Within r2SCAN, Si-site Ag in the (112)[1-10] symmetric tilt GB of MoSi<sub>2</sub> (C11b) (1.22 solute atoms per nm²) (remark: not checked against measurements) is found to have a segregation energy relative to the equivalent site in bulk MoSi<sub>2</sub> (negative if bound), most stable site of -0.91 eV.